Calculated properties

Ce2RhGe in P21/m by PBEsol => density 8.512 g/cm3, average distance from each atom to its closest neighbor 2.769 Å, lattice parameter a 5.844 Å, b-axis length 4.017 Å, c lattice constant 7.999 Å, conventional unit cell angle β 108.7 °
PbAg2IrF8 in P2/m by PBEsol => electronic DOS in a window of about ±0.4 eV centered on the Fermi energy 0.479 states/eV per atom, spin polarisation near the Fermi level -28.30 %, largest on-site spin moment 0.534 Bohr magnetons
ScIn2Al2N5 in R3m, R3m order with 40% unlike pairs by r2SCAN => lattice parameter a 3.334 Å, c lattice constant 41.34 Å, density 4.988 g/cm3, average distance from each atom to its closest neighbor 1.993 Å
TaRe3Se6Te2 in P-6m2 by LDA (remark: doubtful: it includes the strain energy of another functional's geometry) => ΔEf -0.13 eV/atom
FePb2C6As6 in P-31m by HSE06 => calculated energy gap 0.00 eV
Ti3Co2Au3 in P-62m, at 4 GPa by r2SCAN => relative change in volume ΔV/V0 -2.141 %
TiVIr6 in P-6m2, at 5 GPa by HSE06 => electronic DOS in a window of about ±0.2 eV centered on the Fermi energy 0.332 states/eV per atom
CrPt12Zn3 in P4/mmm, -0.5% biaxial strain in the (001) plane by r2SCAN => average volume per atom 14.7 Å^3/atom